Calculated properties

Compound & Symmetry & Method & Remark & ΔE_mix vs. R3c InAlO3 and R3c InGaO3 [meV/atom] \\
\hline
In4Al3GaO12 & R3 & MACE-MPA-0 (machine-learned potential) & doubtful: the cell and its end members may not have kept one structure & 2.954 \\
In2AlGaO6 & R3 & MACE-MPA-0 (machine-learned potential) & doubtful: the cell and its end members may not have kept one structure & 2.118 \\